Simulation summary

Formula; Space group; System; Method; Remark; Result
PdAu4Al; Amm2; -; SevenNet-0 (machine-learned potential); doubtful: it relaxed to a cell whose proportions differ from the given one's by over 8%; bulk elastic modulus 141 GPa
Ca2Pd6Ge3; P31m; point defect Ge_Pd^{×} (10-fold site), 33-atom host supercell; GGA-PBEsol; -; mean density of states in a window of roughly ±0.4 eV centred on E_F 0.474 states/eV per atom
Y4N3; I4/mmm; (100) slab, film thickness 7.3 Å; HSE06; doubtful: it includes the strain energy of another functional's geometry; γ_surf 1.03 J/m^2
Zr3Pd3PtAs4; Cm; -; HSE06; -; "average bond length from Pt to its 7 closest atoms 2.619 Å; average bond length from Pd to its 7 closest atoms 2.622 Å"
Pt4PdCu7; P-3m1; -; r²SCAN; -; mean density of states in a window of roughly ±0.4 eV centred on E_F 0.396 states/eV per atom
ordered Sn0.625Ge0.375O; Pmm2; 2D sheet, layer count 1; r2SCAN+rVV10; -; computed E_g^dir 1.533 eV
CaAgSeCl; R-3m; Pb substituting for Ag, 1 in 8; r2SCAN+D3(BJ); -; "lattice constant a 4.238 Å; c-axis lattice parameter 38.21 Å; average of the 7 shortest interatomic distances from the doping site 2.998 Å; change in average atomic volume 2.504 %"
LiTl2TiCl6; R-3; point defect In_Tl, sublattice concentration 1/8; HSE06; -; "total magnetic moment per cell 4 Bohr magnetons; highest spin magnetic moment among all atomic sites 0.896 Bohr magnetons"
Ge10Si5C; P1; -; HISS; doubtful: the average over energy may be far from the value at the Fermi level itself, and can even change the other way; mean density of states in a window of roughly ±0.4 eV centred on E_F 0.020 states/eV per atom
hexagonal tantalum diboride; -; point defect O_B, sublattice concentration 1/16; GGA-PBEsol; -; mean density of states in a window of roughly ±0.4 eV centred on E_F 0.261 states/eV per atom
NpAs; Fm-3m; -; HSE06; -; computed bandgap energy 0.00 eV
ordered Mg2.5Zn0.5Ga2; P4/mmm; (110) slab, film thickness 7.0 Å; GGA-PBEsol; -; computed bandgap energy 0.00 eV